First-principles data

| Compound | Symmetry | Case | Theory | Remark | Defect formation energy [eV] |
|---|---|---|---|---|---|
| silver copper vanadium selenide (AgCu2VSe4) | No. 111 | neutral Ag_V, 32-atom host supercell, chemical potentials taken from the elemental phases | MS1 | doubtful: it includes the strain energy of another functional's geometry | 4.72 |
| SrPdF6 | R-3 | neutral H interstitial, 32-atom cell, from the pure elements | WC | doubtful: it includes the strain energy of another functional's geometry | -1.08 |
| Zr4InN3 | P63/mmc | neutral In interstitial, 48-atom cell, from the pure elements | r²SCAN | - | 4.16 |
| chromium tungsten molybdenum carbide (Cr3WMo2C6) | No. 156 | neutral V_C (site 4 of 6), 48-atom host supercell, chemical potentials taken from the elemental phases | HSE | doubtful: it includes the strain energy of another functional's geometry | 1.97 |
| Zr5C2N3 | No. 139 | neutral V_N (site 2 of 2), 50-atom host supercell, chemical potentials taken from the elemental phases | r²SCAN+rVV10 | doubtful | 3.71 |
| thallium palladium bromide (Tl2PdBr4) | No. 123 | neutral Br_Pd, 28-atom host supercell, chemical potentials taken from the elemental phases | PET-OMat-S (machine-learned potential) | - | 1.47 |
| intermetallic Ti6GaSn2 | No. 157 | neutral Ga_Sn, 27-atom host supercell, chemical potentials taken from the elemental phases | rev-vdW-DF2 | doubtful: it includes the strain energy of another functional's geometry | 0.02 |
| calcium magnesium platinum phosphide (Ca2MgPt7P3) | No. 119 | neutral V_Pt (site 2 of 4), 26-atom host supercell, chemical potentials taken from the elemental phases | r²SCAN | - | 1.75 |
| intermetallic Ta2NbRu4Co5 | No. 6 | neutral V_Co (next to 4 Co, 2 Nb, 4 Ru and 2 Ta), 24-atom host supercell, chemical potentials taken from the elemental phases | PET-OMat-S (machine-learned potential) | - | 1.82 |
| MoRu2Si | P4/mmm | neutral Mo vacancy, 32-atom cell, from the pure elements | PET-OMat-S (machine-learned potential) | - | 2.47 |
| potassium actinium lanthanum sulfide (K2AcLaS4) | No. 10 | neutral V_Ac, 32-atom host supercell, chemical potentials taken from the elemental phases | r²SCAN | - | 10.94 |
| Fe3Al2Si | P63/mmc | neutral Fe vacancy, 36-atom cell, from the pure elements | HSE | doubtful: it includes the strain energy of another functional's geometry | 1.31 |